Crystal	Space group	Case	Method	Remark	Result
monoclinic hafnium(IV) oxide	-	Ta(Hf)-Mg(Hf) associate, charge 0, spin 1/2, about C1 symmetry, nucleus: O with 1 Mg at 2.16 Å and 2 Hf at 2.17 to 2.23 Å, with the most spin	r²SCAN on HSE06 geometries	this charge is never the stable one	¹⁷O nuclear quadrupole coupling e²Qq/h -13.6 MHz; spin density integrated over the atom's Voronoi cell 0.787 electrons
monoclinic zirconium(IV) oxide	P2_1/c, #14	Sc(Zr)-Nb(Zr) associate, charge +1, spin 1/2, about C1 symmetry, nucleus: O with 3 Zr at 2.04 to 2.18 Å, 2.87 Å from the atom with the most spin	r²SCAN on HSE06 geometries	a lower, rearranged state exists	¹⁷O nuclear quadrupole coupling e²Qq/h -1.07 MHz; spin density integrated over the atom's Voronoi cell 0.044 electrons
MgO	Fm-3m	B on Mg's site next to Ti on Mg's site, charge +1, spin 1, about C1 symmetry, nucleus: O with 5 Mg at 2.08 to 2.12 Å and 1 Ti at 2.18 Å, 2.18 Å from the atom with the most spin	r²SCAN on HSE06 geometries	-	¹⁷O nuclear quadrupole coupling e²Qq/h 0.58 MHz; spin density integrated over the atom's Voronoi cell 0.042 electrons
beta-gallium sesquioxide	C2/m, #12	Se(O), charge +1, spin 1/2, on the O site with 3 Ga at a mean 1.91 Å, about C1 symmetry, nucleus: O with 3 Ga at 1.88 to 2.03 Å, 2.56 Å from the atom with the most spin	r²SCAN on HSE06 geometries	this charge is never the stable one	¹⁷O nuclear quadrupole coupling e²Qq/h 3.70 MHz; spin density integrated over the atom's Voronoi cell 0.221 electrons
sapphire (aluminum(III) oxide)	-	Si(Al)-La(Al) associate, charge 0, spin 1/2, about C1 symmetry, nucleus: O with 1 Si at 1.72 Å and 3 Al at 1.92 to 2.09 Å, 1.72 Å from the atom with the most spin	PBEsol on HSE06 geometries	this charge is never the stable one; the sign means little, as η is near 1	¹⁷O nuclear quadrupole coupling e²Qq/h 2.89 MHz
hafnium zirconate (HfZrO4)	Pc, #7	V(O)-Al(Zr) associate, polar orthorhombic phase, Hf and Zr in alternate (001) planes, charge 0, spin 1/2, on the O site with 2 Hf and 2 Zr at a mean 2.19 Å, about C1 symmetry, nucleus: O with 2 Hf at 2.04 to 2.17 Å and 1 Zr at 2.11 Å, 3.5 Å from the atom with the most spin	r²SCAN on HSE06 geometries	-	¹⁷O nuclear quadrupole coupling e²Qq/h 1.61 MHz; spin density integrated over the atom's Voronoi cell 0.025 electrons
quartz (silicon(IV) oxide)	P3_221, #154	S(O)-F(O) associate, charge 0, spin 1/2, about C1 symmetry, nucleus: O with 2 Si at 1.61 Å, 5.04 Å from the atom with the most spin	r²SCAN on HSE06 geometries	this charge is never the stable one	¹⁷O nuclear quadrupole coupling e²Qq/h -5.34 MHz; spin density integrated over the atom's Voronoi cell 0.006 electrons
bixbyite In2O3	Ia-3	Be on In's site, charge +1, spin 1, on the In site with 6 O at a mean 2.19 Å, about C1 symmetry, nucleus: O with 4 In at 2.16 to 2.29 Å, 2.62 Å from the atom with the most spin	r²SCAN on HSE06 geometries	a lower, rearranged state exists	¹⁷O nuclear quadrupole coupling e²Qq/h -1.56 MHz; spin density integrated over the atom's Voronoi cell 0.137 electrons
rutile GeO2	P42/mnm	Hg on Ge's site, charge +1, spin 1/2, about D2h symmetry, nucleus: O with 3 Ge at 1.86 to 1.89 Å, 4.38 Å from the atom with the most spin, mean of 2 alike	r²SCAN on HSE06 geometries	-	¹⁷O nuclear quadrupole coupling e²Qq/h 7.96 MHz; spin density integrated over the atom's Voronoi cell 0.041 electrons
wurtzite ZnO	P63mc	K on Zn's site, charge 0, spin 1/2, about Cs symmetry, nucleus: O with 4 Zn at 1.93 to 1.99 Å, 2.85 Å from the atom with the most spin, mean of 2 alike	r²SCAN on HSE06 geometries	-	¹⁷O nuclear quadrupole coupling e²Qq/h -0.65 MHz; spin density integrated over the atom's Voronoi cell 0.046 electrons
hexagonal La2O3	P-3m1	Hf on La's site next to Y on La's site, charge 0, spin 1/2, about C1 symmetry, nucleus: O with 1 Y at 2.23 Å and 3 La at 2.34 to 2.59 Å, part of the defect, 4.9 Å from the atom with the most spin	r²SCAN on HSE06 geometries	the sign means little, as η is near 1	¹⁷O nuclear quadrupole coupling e²Qq/h 0.92 MHz
zircon-type hafnium(IV) silicate	-	Ti(Hf)-N(O) associate, charge 0, spin 1/2, about Cs symmetry, nucleus: O with 1 Si at 1.63 Å and 2 Hf at 2.11 to 2.28 Å, 2.86 Å from the atom with the most spin, mean of 2 alike	PBEsol on HSE06 geometries	the sign means little, as η is near 1	¹⁷O nuclear quadrupole coupling e²Qq/h 2.50 MHz
zircon (ZrSiO4)	-	P(Si), charge 0, spin 1/2, about Cs symmetry, nucleus: O with 1 Si at 1.61 Å and 2 Zr at 2.19 Å, 2.19 Å from the atom with the most spin	DD-PBE0 on HSE06 geometries	this charge is never the stable one; the sign means little, as η is near 1	¹⁷O nuclear quadrupole coupling e²Qq/h -2.74 MHz
cubic yttrium sesquioxide	Ia-3, #206	F(O)-Ca(Y) associate, charge -1, spin 1/2, on the Y site with 6 O at a mean 2.28 Å, about C1 symmetry, nucleus: O with 4 Y at 2.21 to 2.30 Å, 4.55 Å from the atom with the most spin	r²SCAN on HSE06 geometries	the sign means little, as η is near 1	¹⁷O nuclear quadrupole coupling e²Qq/h -1.13 MHz